DFT results

Formula, Case, Theory, Remark, Result
"gallium zinc oxide (amorphous, 5 Ga per 1 Zn)", "Ga atom (bonded to 4 O; 3.66 Å from the defect) at an O vacancy (charge 0; the missing O was bonded to 3 Ga; nearest metals Ga at 1.5 Å, Ga at 1.6 Å, Ga at 2.8 Å, Ga at 3.1 Å and Ga at 3.7 Å)", HSE06 on r2SCAN geometries, such values missed their lab check; a learned potential made the glass, C_Q(⁷¹Ga) 16.0 MHz
amorphous In-Ga-Zn-O (In:Ga:Zn = 1:4:1), "Ga atom (bonded to 4 O; 3.88 Å from the defect) at interstitial H (charge -1; as H on metal; nearest metals In at 1.9 Å, In at 2.1 Å, Ga at 2.8 Å, In at 3.0 Å and Ga at 3.0 Å)", LAK on r2SCAN geometries, such values missed their lab check; a learned potential made the glass; usually not the lowest form at this charge, C_Q(⁷¹Ga) 24.3 MHz
amorphous Ga-Zn oxide (Ga:Zn = 1:1), "Ga atom (bonded to 4 O; 2.91 Å from the defect) at an O vacancy holding two H (charge 0; as two H on metals; the missing O was bonded to 2 Ga and 1 Zn; nearest metals Ga at 1.8 Å, Ga at 1.9 Å, Zn at 2.4 Å, Zn at 2.6 Å and Ga at 3.4 Å)", LAK on r2SCAN geometries, such values missed their lab check; a learned potential made the glass; includes a lasting rearrangement of the glass, C_Q(⁷¹Ga) -16.2 MHz
amorphous Ga2O3 (a-Ga2O3), "Ga atom (bonded to 4 O; 3.46 Å from the defect) at an O vacancy holding two H (charge +2; as one H on metal and a hydroxyl; the missing O was bonded to 3 Ga; nearest metals Ga at 1.9 Å, Ga at 2.3 Å, Ga at 2.5 Å, Ga at 2.7 Å and Ga at 2.9 Å)", HSE06 on r2SCAN geometries, such values missed their lab check; a learned potential made the glass, C_Q(⁷¹Ga) 21.6 MHz
amorphous In-Ga oxide (In:Ga = 1:5), "Ga atom (with a share of the trapped electrons; neighbours O at 1.88 and 1.92 Å; H at 1.84 Å; nearest metal In at 2.62 Å; 1.84 Å from the defect) at an O vacancy holding one H (charge -1; as H on metal; the missing O was bonded to 3 Ga; nearest metals Ga at 1.9 Å, Ga at 2.1 Å, Ga at 2.2 Å, Ga at 3.2 Å and Ga at 3.3 Å)", HSE06 on r2SCAN geometries, "such values missed their lab check; a learned potential made the glass; metals trap two of the electrons, and in HSE06 such forms are almost never as stable as charge +1; the sign means little, as η is near 1", C_Q(⁷¹Ga) 24.8 MHz; quadrupole asymmetry parameter η 0.99
amorphous In-Ga oxide (In:Ga = 1:1), "Ga atom (bonded to 4 O at 1.81 to 1.86 Å), defect-free, quenched sample 8", DFT-r2SCAN, such values missed their lab check; a learned potential made the glass, C_Q(⁷¹Ga) 16.4 MHz; quadrupole asymmetry parameter η 0.63
"gallium zinc oxide (amorphous, 2 Ga per 1 Zn)", "Ga atom (bonded to 4 O; 3.68 Å from the defect) at an O vacancy (charge 0; the missing O was bonded to 2 Ga and 1 Zn; nearest metals Ga at 1.5 Å, Ga at 1.6 Å, Zn at 2.4 Å, Zn at 3.1 Å and Ga at 3.2 Å)", HSE06 on r2SCAN geometries, such values missed their lab check; a learned potential made the glass, C_Q(⁷¹Ga) -15.7 MHz